Relaxed structures from a DFT study of these cases:
- Zr in place of one Rh atom in the top plane of the stepped Rh(211) surface
- Zr in place of one Rh atom 0.7 Å below the stepped Rh(211) surface
- Zr in place of one Rh atom 2.2 Å below the stepped Rh(211) surface
- Zr in place of one Rh atom 4.5 Å below the stepped Rh(211) surface

They can include metastable forms, forms that only their symmetry keeps from distorting, and reference structures, such as a clean host or a free molecule. Many lattices were held, and may come from another functional. Learned potentials proposed many of the starting structures, and made any amorphous part.

A slab (55 Rh and 1 Zr atoms), relaxed in rev-vdW-DF2 with the first 16 atoms held:
56
Lattice="8.5123 0 0 -1.7025 8.3403 0 0 0 23.6" pbc="T T F"
Rh 4.256 1.738 5.5
Rh 5.959 3.823 5.5
Rh -0.851 5.908 5.5
Rh 0.851 7.993 5.5
Rh 6.81 1.39 6.277
Rh 0 3.475 6.277
Rh 1.702 5.56 6.277
Rh 3.405 7.645 6.277
Rh 0.851 1.042 7.054
Rh 2.554 3.128 7.054
Rh 4.256 5.213 7.054
Rh 5.959 7.298 7.054
Rh 3.405 0.695 7.831
Rh 5.107 2.78 7.831
Rh 6.81 4.865 7.831
Rh 0 6.95 7.831
Rh 5.978 0.338 8.579
Rh 7.675 2.416 8.579
Rh 0.869 4.505 8.578
Rh 2.569 6.588 8.578
Rh 1.714 2.075 9.375
Rh 3.416 4.161 9.382
Rh 5.119 6.246 9.375
Rh -1.695 8.334 9.382
Rh 4.266 1.73 10.145
Rh 5.968 3.814 10.145
Rh -0.849 5.902 10.136
Rh 0.857 7.992 10.136
Rh 6.81 1.39 10.911
Rh 0.01 3.482 10.879
Rh 1.708 5.555 10.904
Rh 3.4 7.634 10.879
Rh 0.845 1.045 11.697
Rh 2.548 3.124 11.705
Rh 4.259 5.219 11.705
Rh 5.955 7.304 11.697
Rh 0.013 6.94 12.425
Rh 3.395 0.702 12.451
Rh 5.105 2.782 12.47
Rh 6.801 4.873 12.451
Rh 0.855 4.509 13.202
Rh 2.563 6.601 13.202
Rh 5.972 0.35 13.262
Rh 7.661 2.419 13.262
Rh 1.673 2.085 14.064
Rh 3.412 4.164 14.069
Rh 5.102 6.284 14.064
Rh -1.685 8.326 14.07
Rh 4.252 1.757 14.746
Rh 5.938 3.822 14.746
Rh -0.864 5.91 14.729
Rh 0.846 8.005 14.729
Rh -0.02 3.555 15.481
Rh 1.665 5.591 15.461
Rh 3.323 7.648 15.481
Zr 6.903 1.313 15.602

A slab (55 Rh and 1 Zr atoms), relaxed in rev-vdW-DF2 with the first 16 atoms held:
56
Lattice="8.5123 0 0 -1.7025 8.3403 0 0 0 23.6" pbc="T T F"
Rh 4.256 1.738 5.5
Rh 5.959 3.823 5.5
Rh -0.851 5.908 5.5
Rh 0.851 7.993 5.5
Rh 6.81 1.39 6.277
Rh 0 3.475 6.277
Rh 1.702 5.56 6.277
Rh 3.405 7.645 6.277
Rh 0.851 1.042 7.054
Rh 2.554 3.128 7.054
Rh 4.256 5.213 7.054
Rh 5.959 7.298 7.054
Rh 3.405 0.695 7.831
Rh 5.107 2.78 7.831
Rh 6.81 4.865 7.831
Rh 0 6.95 7.831
Rh 5.972 0.337 8.585
Rh 7.68 2.414 8.582
Rh 0.87 4.502 8.584
Rh 2.576 6.588 8.582
Rh 1.716 2.075 9.379
Rh 3.417 4.159 9.379
Rh 5.113 6.25 9.372
Rh -1.696 8.336 9.372
Rh 5.972 3.824 10.119
Rh -0.845 5.903 10.136
Rh 0.852 7.979 10.119
Rh 4.261 1.734 10.157
Rh 6.806 1.384 10.913
Rh -0.002 3.47 10.908
Rh 1.707 5.564 10.908
Rh 3.41 7.65 10.913
Rh 0.849 1.041 11.691
Rh 2.559 3.124 11.711
Rh 4.257 5.215 11.691
Rh 5.974 7.285 11.682
Rh 6.799 4.868 12.432
Rh -0.005 6.96 12.432
Rh 3.406 0.711 12.501
Rh 5.092 2.776 12.501
Rh 5.97 0.338 13.246
Rh 7.64 2.419 13.227
Rh 0.857 4.513 13.217
Rh 2.563 6.626 13.227
Rh 1.682 2.093 14.033
Rh 3.393 4.189 14.033
Rh 5.135 6.236 14.034
Rh -1.678 8.317 14.034
Rh 6.008 3.845 14.755
Rh -0.852 5.908 14.752
Rh 0.839 7.94 14.755
Zr 4.255 1.739 14.985
Rh 6.837 1.413 15.5
Rh -0.01 3.513 15.471
Rh 1.663 5.563 15.471
Rh 3.388 7.615 15.5

A slab (55 Rh and 1 Zr atoms), relaxed in rev-vdW-DF2 with the first 16 atoms held:
56
Lattice="8.5123 0 0 -1.7025 8.3403 0 0 0 23.6" pbc="T T F"
Rh 4.256 1.738 5.5
Rh 5.959 3.823 5.5
Rh -0.851 5.908 5.5
Rh 0.851 7.993 5.5
Rh 6.81 1.39 6.277
Rh 0 3.475 6.277
Rh 1.702 5.56 6.277
Rh 3.405 7.645 6.277
Rh 0.851 1.042 7.054
Rh 2.554 3.128 7.054
Rh 4.256 5.213 7.054
Rh 5.959 7.298 7.054
Rh 3.405 0.695 7.831
Rh 5.107 2.78 7.831
Rh 6.81 4.865 7.831
Rh 0 6.95 7.831
Rh 5.976 0.333 8.585
Rh 7.685 2.424 8.558
Rh 0.872 4.501 8.586
Rh 2.567 6.581 8.558
Rh 1.713 2.071 9.383
Rh 3.421 4.163 9.383
Rh 5.123 6.248 9.377
Rh -1.693 8.327 9.377
Rh 5.965 3.817 10.146
Rh -0.822 5.884 10.129
Rh 0.858 7.988 10.145
Rh 4.273 1.724 10.156
Rh 6.822 1.399 10.892
Rh 0.007 3.47 10.913
Rh 1.709 5.554 10.913
Rh 3.399 7.632 10.892
Rh 0.814 1.039 11.698
Rh 2.553 3.128 11.702
Rh 4.252 5.25 11.698
Rh 5.973 7.286 11.708
Rh 3.378 0.706 12.462
Rh 5.092 2.805 12.462
Rh 6.805 4.868 12.451
Rh -0.004 6.954 12.45
Rh 7.691 2.43 13.244
Rh 0.869 4.503 13.231
Rh 2.562 6.574 13.244
Zr 5.953 0.352 13.325
Rh 1.714 2.066 14.062
Rh 3.426 4.162 14.062
Rh 5.14 6.19 14.094
Rh -1.632 8.322 14.094
Rh -0.841 5.9 14.729
Rh 4.235 1.755 14.823
Rh 5.981 3.769 14.767
Rh 0.908 7.981 14.767
Rh 6.824 1.43 15.545
Rh -0.001 3.513 15.477
Rh 1.666 5.554 15.477
Rh 3.368 7.624 15.545

A slab (55 Rh and 1 Zr atoms), relaxed in rev-vdW-DF2 with the first 16 atoms held:
56
Lattice="8.5123 0 0 -1.7025 8.3403 0 0 0 23.6" pbc="T T F"
Rh 4.256 1.738 5.5
Rh 5.959 3.823 5.5
Rh -0.851 5.908 5.5
Rh 0.851 7.993 5.5
Rh 6.81 1.39 6.277
Rh 0 3.475 6.277
Rh 1.702 5.56 6.277
Rh 3.405 7.645 6.277
Rh 0.851 1.042 7.054
Rh 2.554 3.128 7.054
Rh 4.256 5.213 7.054
Rh 5.959 7.298 7.054
Rh 3.405 0.695 7.831
Rh 5.107 2.78 7.831
Rh 6.81 4.865 7.831
Rh 0 6.95 7.831
Rh 5.972 0.333 8.577
Rh 7.678 2.423 8.577
Rh 0.867 4.507 8.583
Rh 2.568 6.59 8.583
Rh 1.678 2.079 9.386
Rh 3.409 4.167 9.392
Rh 5.108 6.281 9.386
Rh -1.68 8.322 9.38
Rh 4.23 1.738 10.149
Rh 5.953 3.848 10.149
Rh -0.846 5.901 10.156
Rh 0.859 7.989 10.156
Zr 6.807 1.392 10.935
Rh 0.029 3.501 10.928
Rh 1.707 5.557 10.929
Rh 3.386 7.611 10.928
Rh 0.878 1.037 11.736
Rh 2.558 3.128 11.731
Rh 4.257 5.208 11.731
Rh 5.969 7.272 11.736
Rh 3.442 0.697 12.483
Rh 5.084 2.799 12.507
Rh 6.815 4.828 12.483
Rh -0.001 6.951 12.471
Rh 5.979 0.331 13.299
Rh 7.682 2.416 13.299
Rh 0.874 4.502 13.258
Rh 2.574 6.584 13.258
Rh 1.726 2.073 14.1
Rh 3.402 4.172 14.139
Rh 5.124 6.235 14.1
Rh -1.692 8.332 14.089
Rh 4.262 1.73 14.794
Rh 5.968 3.818 14.794
Rh -0.849 5.906 14.758
Rh 0.854 7.991 14.758
Rh 6.781 1.413 15.519
Rh 0 3.539 15.529
Rh 1.663 5.593 15.504
Rh 3.342 7.632 15.529
